First-principles data

Within SG4, Ta3In in P4/mmm (remark: without LO-TO splitting) is found to have a highest-frequency Γ mode without LO–TO splitting of 185 cm-1.
The (11-20) surface of MgHfAs2 in R-3m (11.4 Å film) was studied in PBEsol, where its WF equals 4.48 eV.
LiLuSeS in P1 was studied in PET-MAD-S 1.6 (machine-learned potential), where its aggregate shear-wave velocity VS equals 2.360 km/s and its θD from the mean sound velocity equals 283.5 K.
YFeRuAsP in C2 was studied in HISS+SOC, where its theoretical VBM–CBM gap equals 0.00 eV.
Within r2SCAN, Au substituting for Ir (site 3 of 3) in RuIr3 in C2/m (1 in 24) is found to have a substitutional energy of 1.38 eV.
Within PBEsol+DMFT, Ru5Co in P-3m1 is found to have a highest long-lived on-site d-electron moment in the paramagnetic (PM) phase of 0.588 μ_B and a max. d-shell μ_inst of 1.623 μ_B.
Within HSE06, Pb substituting for Si in wadsleyite (Mg2SiO4) in Imma (1 in 8) is found to have a lattice parameter a of 5.754 angstrom, a lattice parameter b of 11.59 angstrom, a lattice constant c of 8.322 angstrom, a ⟨d⟩ from the doped site to its 4 NNs of 2.019 angstrom and a volume change per atom of 3.145 %.
Within HSE06, BaAl2Sn2(100) surface in P4/nmm (5.1-Å-thick slab) is found to have a WF of 3.84 eV.
Within r2SCAN, cadmium on the gallium site (site 1 of 5) in ordered In0.375Ga0.625Sb in P3m1 (1 out of 15) is found to have a substitutional energy of 0.34 eV.
Within r2SCAN+rVV10, WVO4 in Pmn21 is found to have a density of states within about 0.4 eV of the Fermi energy of 0.312 states/eV per atom, a spin polarization near the Fermi level of 44.32 % and a largest local magnetic moment (spin contribution) of 1.712 μ_B.
A neutral rhodium monovacancy in Zr6RhSn in Pm-3 (32-atom supercell) was studied in SCAN+rVV10, where its density of states within about 0.4 eV of the Fermi energy equals 1.071 states/eV per atom.
Mn substituting for Rh (12-fold site) in Rh3CuGa4 in C2/m (1 in 12) was studied in r2SCAN, where its density of states within about 0.4 eV of the Fermi energy equals 0.335 states/eV per atom, its spin polarization near the Fermi level equals 1.64 %, its M_tot per cell equals 3.641 μ_B and its largest local magnetic moment (spin contribution) equals 3.737 μ_B.
Aluminum on the tin site in Nb6FeSn in Pm-3 (1 out of 4) was studied in r2SCAN, where its density of states within about 0.4 eV of the Fermi energy equals 0.927 states/eV per atom.
MgFeAlO4 in Imma was studied in optPBE-vdW (remark: not the ground state), where its theoretical VBM–CBM gap equals 0.98 eV.
Within rMS-RPBEl, AuInSn2 in R3m is found to have a density of states within about 0.2 eV of the Fermi energy of 0.400 states/eV per atom and an average electron speed at the Fermi level of 9.336 10⁵ m/s.
Within r2SCAN, Hf2TiGe2(101) surface in P4/mbm (9.8-Å-thick slab) is found to have a density of states within about 0.2 eV of the Fermi energy of 0.870 states/eV per atom.